r2SCAN+rVV10 predicts that monoclinic MnCrS$_{4}$ (C2/m) has a formation energy from the elements of -0.8 eV atom⁻¹. r2SCAN+U predicts that triclinic Mn$_{3}$TiSb$_{2}$(PO$_{4}$)$_{6}$ (P1) has a calculated bandgap energy of 0.8 eV. DFT (r2SCAN) predicts that Sr8RhAgAu2 (P2/m) has a calculated bandgap energy of 0.0 eV. DFT (r2SCAN) predicts that CoTi2Te4 (C2/m) has a bulk resistivity times mean free path along the axis where the product is largest of 75.4 ×10⁻¹⁶ Ω m² and a spin polarisation of the current of 100 %. hybrid DFT (HSE06) gives monoclinic InAlSe$_{2}$ (C2/m) a calculated bandgap energy of 0.0 eV. r2SCAN+U gives triclinic Bi$_{2}$FeTiO$_{6}$ (P1) a hole effective mass at 18° from the normal to the bc plane of 5.7 m_e and a hole effective mass along a direction 18° from [01−1] of 11 m_e. DFT (r2SCAN) gives orthorhombic MoSi (Pnma) a plasma frequency of 1.49 eV, a v$_{F}$,rms of 3.38 ×10⁵ m/s, a product of resistivity and mean free path of 83.1 ×10⁻¹⁶ Ω m², a ħω_p,min of 1.05 eV, a maximum plasma frequency of 1.78 eV and a ρ × λ (best axis) of 58.6 ×10⁻¹⁶ Ω m². r2SCAN+rVV10 predicts that orthorhombic BaLaNiTe$_{3}$ (Cmcm) has a Ba-site V$_{zz}$ of -3.68 ×10²¹ V/m², an asymmetry parameter η of the Ba EFG tensor of 0.37, a magnitude of C$_{Q}$(Ba) of 21.0 MHz, a highest ν$_{NQR}$(Ba) of 10.8 MHz, a La-site V$_{zz}$ of 3.01 ×10²¹ V/m² and an asymmetry parameter η of the La EFG tensor of 0.35. DFT (r2SCAN) gives rhombohedral K$_{4}$RaU$_{3}$O$_{12}$ (R-3m) a ΔE$_{hull}$ of 4 meV/atom, an atomisation energy per atom of 5.78 eV atom⁻¹, a mass density of 6.25 g/cc and a formation energy per atom including spin-orbit coupling of -3.042 eV atom⁻¹. DFT (r2SCAN) predicts that orthorhombic Mg$_{5}$TiRh$_{6}$ (Cmmm) has a spectral width of the hyperbolic regime of 0.00 eV and a ⟨ε$_{2}$^inter⟩ (800–2500 nm) of 26. DFT (r2SCAN) predicts that TaVW2 (F-43m) has a volume per atom of 16 Å3/atom. DFT (r2SCAN) gives rhombohedral YSc$_{3}$Au$_{4}$ (R-3m) a formation energy from the elements of -0.9 eV atom⁻¹. DFT (r2SCAN) gives orthorhombic YbNiIr (Imma) an interband imaginary permittivity ε″ at 3 eV of 13 and an interband imaginary permittivity ε″ at 5 eV of 6.6. r2SCAN+rVV10 shifted to the HSE06 gap gives α-PtO2 (P-3m1) a direct optical absorption onset E$_{onset}$ at 1 μm⁻¹ of 3.60 eV, a calculated blueshift of the absorption onset from the bandgap of 0.63 eV, a direct optical absorption onset E$_{onset}$ at 10 μm⁻¹ of 3.73 eV, a direct contribution to the absorption coefficient at 589 nm of 0.00 per μm and an ideal solar cell efficiency η (thickness L = 0.5 μm, direct absorption) of 0.7 %. DFT (r2SCAN) predicts that Y6CrGe2S14 (P1) has a bulk modulus B$_{0}$ of 64 GPa. DFT (r2SCAN) gives orthorhombic PdPtCu$_{4}$ (Cmcm) a first-neighbor distance r(Pt–Cu) of 2.55 Å, a first-neighbor distance r(Pd–Cu) of 2.56 Å and a shortest Cu–Cu bond length of 2.57 Å.